Formula & Space group & Case & Functional & Mean outward NN displacement Δr around the defect [Å] & Largest host-atom relaxation distance [Å] \\
\hline
ZnMoZrHf & F-43m, #216 & neutral hafnium vacancy, 32 atoms/cell & r2SCAN meta-GGA & -0.040 & 0.053 \\